Computed values

- the Σ5 (110)/(7-10)[001] asymmetric tilt grain boundary in rock-salt TiN: r²SCAN (remark: may depend on the cell's size) distance from the centre of the largest interstitial void to the nearest atomic nucleus 2.35 Å
- the Σ37 (610)[001] symmetric tilt grain boundary in fcc Au: r²SCAN (remark: a lower structure may exist) distance from the centre of the largest interstitial void to the nearest atomic nucleus 2.29 Å
- the (11-23)[1-100] symmetric tilt grain boundary in hcp Zr: r²SCAN (remark: r2SCAN puts another bulk phase lower; a lower structure may exist; may depend on the cell's size; the boundary is a wide layer) distance from the centre of the largest interstitial void to the nearest atomic nucleus 2.27 Å
- the asymmetric 43.1° grain boundary (3 -15 5)/(13 -9 3) (Σ37) in L12 Al3Sc: r²SCAN largest interstitial site radius, center to nearest nucleus 2.38 Å
- asymmetric 52.2° grain boundary (3 -4 0)/(2 -11 10) (Σ75) in fcc Rh: r²SCAN largest interstitial site radius, center to nearest nucleus 2.19 Å
- the Σ83 (735)[11-2] symmetric tilt grain boundary in diamond-cubic Si: r²SCAN distance from the centre of the largest interstitial void to the nearest atomic nucleus 2.79 Å
- Σ5 (210)[001] symmetric tilt grain boundary in CsCl-type NiAl: r²SCAN distance from the centre of the largest interstitial void to the nearest atomic nucleus 1.98 Å
- Σ59 (7-13)[11-2] symmetric tilt grain boundary in CsCl-type IrAl: r²SCAN distance from the centre of the largest interstitial void to the nearest atomic nucleus 2.22 Å
- asymmetric 40.5° grain boundary (5 -14 3)/(-5 -13 6) (Σ23) in CsCl-type OsAl: r²SCAN (remark: a lower structure may exist) largest interstitial site radius, center to nearest nucleus 2.11 Å
- asymmetric 48.9° grain boundary (1 -4 0)/(-10 -2 7) (Σ51) in bcc Mo: r²SCAN largest interstitial site radius, center to nearest nucleus 2.20 Å
- (201)[010] symmetric tilt grain boundary in θ-CuAl2: r²SCAN distance from the centre of the largest interstitial void to the nearest atomic nucleus 2.10 Å
- the (10-11)[1-210] symmetric tilt grain boundary in hcp Ru: r²SCAN distance from the centre of the largest interstitial void to the nearest atomic nucleus 1.89 Å
- asymmetric 48.9° grain boundary (1 -4 0)/(-10 -2 7) (Σ51) in fluorite AuAl2: r²SCAN largest interstitial site radius, center to nearest nucleus 2.75 Å
- Σ31 (651)[-111] symmetric tilt grain boundary in CsCl-type RuAl: r²SCAN distance from the centre of the largest interstitial void to the nearest atomic nucleus 2.10 Å
- asymmetric 35° grain boundary (4 -7 7)/(-8 -3 3) in D022 Al3Ti: r²SCAN (remark: without spin, though a magnetic state lies lower) largest interstitial site radius, center to nearest nucleus 2.33 Å
- Σ5 (210)[001] symmetric tilt grain boundary in C11b WSi2: r²SCAN distance from the centre of the largest interstitial void to the nearest atomic nucleus 2.08 Å
- Σ21 (4-21)[11-2] symmetric tilt grain boundary in fluorite NiSi2: r²SCAN distance from the centre of the largest interstitial void to the nearest atomic nucleus 2.34 Å
- (21-33) twin boundary of AlB2-structured TiB2: r²SCAN distance from the centre of the largest interstitial void to the nearest atomic nucleus 1.97 Å
- (-111) interface between twin-related β-Ga2O3 domains: r²SCAN distance from the centre of the largest interstitial void to the nearest atomic nucleus 2.13 Å
- symmetric Σ25 (430) [001] tilt boundary in bcc niobium: r²SCAN (remark: may depend on the cell's size) distance from the centre of the largest interstitial void to the nearest atomic nucleus 2.07 Å
- the (301) twin boundary in MnP-type NiSi: r²SCAN distance from the centre of the largest interstitial void to the nearest atomic nucleus 2.23 Å
- Σ3 (110) twist grain boundary in bcc Fe: r²SCAN (remark: r2SCAN probably overstates its magnetism) distance from the centre of the largest interstitial void to the nearest atomic nucleus 1.68 Å
- asymmetric 48.9° grain boundary (1 -4 0)/(-10 -2 7) (Σ51) in L12 Al3Li: r²SCAN largest interstitial site radius, center to nearest nucleus 2.29 Å
- Σ = 29 [001] (520) symmetrical tilt boundary of f.c.c. aluminum: r²SCAN distance from the centre of the largest interstitial void to the nearest atomic nucleus 2.36 Å
- the (11-26) twin boundary in WC-type TaN: r²SCAN distance from the centre of the largest interstitial void to the nearest atomic nucleus 2.05 Å
- Σ9 (111)/(-1-15)[1-10] asymmetric tilt grain boundary in bcc Ta: r²SCAN (remark: may depend on the cell's size) distance from the centre of the largest interstitial void to the nearest atomic nucleus 2.23 Å
- the (30-31) twin boundary in WC-type MoP: r²SCAN distance from the centre of the largest interstitial void to the nearest atomic nucleus 2.32 Å
- (11-23) twin boundary in corundum Al2O3: r²SCAN distance from the centre of the largest interstitial void to the nearest atomic nucleus 1.99 Å
- Σ75 (7-51)[11-2] symmetric tilt grain boundary in rock-salt MgO: r²SCAN distance from the centre of the largest interstitial void to the nearest atomic nucleus 2.19 Å
- Σ67 (337) symmetric tilt grain boundary with a [1-10] tilt axis in fcc copper: r²SCAN (remark: a lower structure may exist; may depend on the cell's size) distance from the centre of the largest interstitial void to the nearest atomic nucleus 1.92 Å
- fcc Ag Σ11(113)[1-10] STGB: r²SCAN distance from the centre of the largest interstitial void to the nearest atomic nucleus 2.21 Å
- WC-type WC (11-22) twin boundary: r²SCAN distance from the centre of the largest interstitial void to the nearest atomic nucleus 1.82 Å